LaInS2 [R-3m], -3% biaxial strain in the (0001) plane by r²SCAN → volume 28 Å³ per atom
GaAl2P2As [P3m1] by HSE06 → lattice constant a 3.907 Å, lattice constant c 19.26 Å, density 3.398 g/cm³, mean distance to the nearest neighbour 2.385 Å
NaIn2I3 [Immm] by LAK → hole mass (harmonic mean over directions) 0.529 m_e
intermetallic Cu4NiCd [#123] by PBEsol → density 9.399 g/cm³, mean distance to the nearest neighbour 2.491 Å, lattice constant a 2.825 Å, lattice constant c 9.415 Å, mean distance from the Cu site to its 12 nearest neighbours 2.620 Å
BaCuTeO6 [#149] by revTPSS (remark: doubtful: it includes the strain energy of another functional's geometry) → formation energy -1.3 eV per atom
intermetallic Zr2AuGa3 [#166], +1.2% biaxial strain in the (11-20) plane by r²SCAN → density of states within about 0.2 eV of the Fermi level 0.497 states/eV per atom, energy relative to the unstrained cell 3.966 meV/atom, mean in-plane stress, positive in tension 3.041 GPa
YTiMoIr2 [I-4m2] by r²SCAN → volume 19 Å³ per atom
In7NAs6 [R3m], -1.6% biaxial strain in the (0001) plane by PBEsol → volume 26 Å³ per atom
C23H12F3NO6Te4 [#2] by HSE06+D3(BJ) → calculated smallest direct gap 1.554 eV, hole mass (harmonic mean over directions) 1.927 m_e
Fr3RbAu4 [Pmmm] by PBEsol → hole mass (harmonic mean over directions) 0.163 m_e, shear modulus (Hill average) 8.57 GPa, Young's modulus (Hill average) 21.76 GPa, Poisson's ratio (Hill average) 0.270, longitudinal speed of sound in a polycrystal 1.754 km/s
intermetallic ZrAu6Al [#123] by r²SCAN → volume 18 Å³ per atom
intermetallic Ru5Ni4 [#139] by SevenNet-l3i5 (machine-learned potential) → elastic constant C44 109.0 GPa, Poisson's ratio (Hill average) 0.377, longitudinal speed of sound in a polycrystal 5.883 km/s, transverse speed of sound in a polycrystal 2.614 km/s, elastic Debye temperature 377.5 K